{"formula": "bare Ru(0001)", "case": "reaction Hf(NMe2)4 → C8H23HfN4* + H* (by C-H scission; Hf(NMe2)4 = tetrakis(dimethylamido)hafnium) at a full inhibitor layer of iodoethane (bound by EtI → C2H4* + I* + ½ H2; 2.5 per nm²), 1.57 nm² cell, gas at 10 Pa", "xc": "transition-state theory on optB88-vdW//r2SCAN+rVV10", "remark": "not checked against measurements; with estimated vibrations", "Arrhenius activation energy of the reaction from the adsorbed state (250 °C) [eV]": 0.65, "log10 of the rate constant of the reaction from the adsorbed state in s⁻¹ (250 °C)": 2.4, "log10 of the reverse rate constant in s⁻¹ (250 °C)": 10.9, "log10 of the reaction probability per collision (250 °C)": -7.4}
{"formula": "W(110)/a-SiO₂/W(110) stack with 1.8 extra O atoms per nm²", "case": "O atom (bonded to 1 Si at 1.61 Å and 1 W at 1.95 Å with an angle of 135°; 2.2 Å into the amorphous SiO2 from the electrode's outer plane) in a stack", "xc": "LAK ΔSCF on r2SCAN geometries", "remark": "atoms' shifts narrowly missed their lab check; one small model of the interface; the stack has a lower, rebuilt form; the shift's zero is unsure by a few tenths of an eV", "core-level O 1s binding-energy shift (relative to the mean line 3 to 5.5 Å from the metal in the amorphous SiO2) [eV]": -1.71}
{"formula": "wurtzite GaN", "sg": "P63mc", "case": "Fe on Ga's site next to interstitial H, charge +1, spin 5/2, about C3v symmetry, nucleus: Fe with 4 N at 1.91 to 2.21 Å, 1 H at 2.04 Å and 3 Ga at 2.65 Å, part of the defect and with the most spin", "xc": "DD-PBE0 on HSE06 geometries", "net spin on the atom (in its Voronoi cell) [electrons]": 3.916}
{"formula": "one Co atom on a free-standing octahedral (1T) TiS₂ monolayer missing one S atom from the upper face and a nearest S atom from the lower face", "xc": "RPBE on r2SCAN+rVV10 geometries", "remark": "not checked against measurements; the empty opening is metastable", "barrier to pass through the sheet from where it lands [eV]": 1.46, "barrier to pass through the sheet from its deepest site [eV]": 1.56}
{"formula": "clean Ge(001)-2×1, with its top layer of As", "case": "reaction 2 As (top layer) → As2(g) + a dimer vacancy (desorption of a group V dimer) at the two atoms of one dimer (bare As and bare As), 2.56 nm² cell", "xc": "RPBE//r2SCAN+rVV10", "remark": "not checked against measurements; for the first to leave a perfect terrace; no saddle was found", "activation barrier [eV]": 3.93}
{"formula": "aminated monoclinic HfO2(001), with 3.8 bridging NH2 and 3.8 bridging OH per nm²", "case": "reaction N-H* + SiMe3(NMe2) → N-SiMe3* + HNMe2 (SiMe3(NMe2) = (dimethylamino)trimethylsilane), 1.06 nm² cell, gas at 10 Pa", "xc": "transition-state theory on HSE06-D3(BJ)//r2SCAN+rVV10", "remark": "r2SCAN+rVV10 missed its lab check on sticking probabilities; a lower path may exist; the slab has a lower form", "Arrhenius activation energy of the reaction from the adsorbed state (250 °C) [eV]": 1.59, "log10 of the rate constant of the reaction from the adsorbed state in s⁻¹ (250 °C)": -4.4, "log10 of the reverse rate constant in s⁻¹ (250 °C)": -5.6, "log10 of the reaction probability per collision (250 °C)": -14.6}
{"formula": "gas-phase reaction SeH(OEt) → SeH(OH) + C2H4", "xc": "transition-state theory on PBE0-D3(BJ)", "remark": "not checked against measurements", "log10 of the high-pressure rate constant in s⁻¹ (200 °C)": -12.7, "log10 of the high-pressure rate constant in s⁻¹ (300 °C)": -8.1, "log10 of the high-pressure rate constant in s⁻¹ (400 °C)": -4.8}
{"formula": "AlN", "sg": "P63mc", "case": "wurtzite structure, in biaxial tension in (0001), equal strains in the plane, free along its normal", "xc": "HSE06 on r2SCAN geometries", "remark": "not checked against measurements", "ideal biaxial strength (estimated at r2SCAN's peak strain) [GPa]": 24.9}
{"formula": "YAl3N4", "sg": "Cm", "case": "W on Y's site, an ordered alloy, with the pure elements as reservoirs", "xc": "HSE06", "remark": "a hybrid suits this metal reservoir poorly; not checked against measurements", "formation energy with Fermi level in mid gap [eV]": 2.29, "most stable charge with Fermi level in mid gap [e]": 2, "formation energy with Fermi level at valence band top (charge +3) [eV]": -3.08, "formation energy with Fermi level at valence band top (charge +2) [eV]": -1.45, "formation energy with Fermi level at valence band top (charge +1) [eV]": 0.81, "formation energy with Fermi level at valence band top (charge 0) [eV]": 3.75}
{"formula": "Mo(110) surface with a 1/2 ML (2×1) oxygen overlayer in threefold sites", "case": "C atom (in C6H15O3Si; bonded to 3 H and C; one of 3 alike) of reacted Si(OEt)4 (split into C6H15O3Si (on Mo and O) and C2H5O (on Mo)), areal coverage of 0.89 per square nanometer", "xc": "r2SCAN ΔSCF on r2SCAN+rVV10 geometries", "remark": "its lab check passed, but had no case like this; other products may be lower; the hole is probably overscreened in this small cell; a charge-transfer final state, so the main line may lie higher", "core-level C 1s binding energy (from the Fermi level, calibrated to one measured line) [eV]": 285.71}
{"formula": "methylated a-SiO₂ (SiOCH model) with 2.8 Si-CH₃ and 1.4 OH per nm²", "case": "reaction O-H* + Ru(C6H6)(chd) → O-Ru(C6H6)(chd·H)* (Ru(C6H6)(chd) = (benzene)(1,3-cyclohexadiene)ruthenium) at a full inhibitor layer of bis(dimethylamino)dimethylsilane (bound by SiMe2(NMe2)2 + H* → SiC4H12N* + C2H7N; 0.7 per nm²), 10 Pa gas pressure, 1.45 nm² cell", "xc": "transition-state theory on r2SCAN+rVV10", "remark": "not checked against measurements; a spectator ligand has slipped on or left its metal; one patch of a glass that a learned potential made; the slab may have a lower form; with estimated vibrations", "Arrhenius activation energy of the reaction from the adsorbed state (250 °C) [eV]": 2.16, "log10 of the prefactor of the reaction from the adsorbed state in s⁻¹ (250 °C)": 11.5, "log10 of the rate constant of the reaction from the adsorbed state in s⁻¹ (250 °C)": -9.3, "log10 of the reverse rate constant in s⁻¹ (250 °C)": -2.5, "log10 of the reaction probability per collision (250 °C)": -21.8}
{"formula": "MnP-type PdSi(010) roughened by 0.5 monolayer of its own atoms on random lattice sites", "case": "mean of 2 samples, 137 Å² surface cell", "xc": "r2SCAN + Boltzmann transport", "remark": "this method missed its lab check on pure metals", "diffuseness 1 - p of electron scattering (share of drift momentum lost, 0 if specular)": 0.902, "added resistivity times thickness per surface of a thick film (averaged over current directions) [μΩ cm nm]": 20.73, "added resistivity times thickness per surface of a thick film (current along [100]) [μΩ cm nm]": 16.03, "added resistivity times thickness per surface of a thick film (current along [001]) [μΩ cm nm]": 25.43}
{"formula": "ZrO₂ in space group Pca2₁ (No. 29)", "case": "monodomain (101) film at a biaxial strain of -2%, Voigt axes set with 1 on the long axis and 3 on the polarization vector counted from the fluorite structure", "xc": "r2SCAN", "remark": "not checked against measurements", "piezoelectric constant d33,f of a clamped film (along its normal) [pm/V]": -6.86}
{"formula": "gas-phase reaction [ZnMe(NEtMe)]2 → 2 ZnMe(NEtMe)", "xc": "a collision-limit estimate on PBE0-D3(BJ)", "remark": "not checked against measurements", "log10 of an upper bound on the high-pressure rate constant in s⁻¹ (200 °C)": 5.9, "log10 of an upper bound on the high-pressure rate constant in s⁻¹ (300 °C)": 8.3, "log10 of an upper bound on the high-pressure rate constant in s⁻¹ (400 °C)": 10.0}
{"formula": "the gas-phase ligand exchange TiCl4 + SiH3N(CH3)2 → Ti(N(CH3)2)Cl3 + SiH3Cl", "xc": "transition-state theory with Eckart tunneling on ωB97M-V//ωB97X-D3(BJ)", "remark": "not checked against measurements", "log10 of the rate constant in cm³ molecule⁻¹ s⁻¹ (100 °C, high-pressure limit)": -20.8, "log10 of the rate constant in cm³ molecule⁻¹ s⁻¹ (200 °C, high-pressure limit)": -19.7, "log10 of the rate constant in cm³ molecule⁻¹ s⁻¹ (300 °C, high-pressure limit)": -19.0, "log10 of the rate constant in cm³ molecule⁻¹ s⁻¹ (400 °C, high-pressure limit)": -18.4}
{"formula": "amorphous In-Ga oxide (In:Ga = 1:2)", "case": "O atom (bonded to 2 In and 1 Ga; 3.54 Å from the defect) at interstitial H (charge -1; as H on metal; nearest metals Ga at 1.8 Å, In at 1.9 Å, In at 2.7 Å, Ga at 2.9 Å and Ga at 3.4 Å)", "xc": "r2SCAN", "remark": "not checked against measurements; a learned potential made the glass; usually not the lowest form at this charge; without the cell's charged background, about 0.2 eV higher per unit of positive charge; with the core hole its sign may differ", "initial-state O 1s binding-energy shift (relative to its element's mean in the defect-free film) [eV]": -0.41, "initial-state O 1s binding-energy shift (relative to the same atom without the defect) [eV]": -0.09}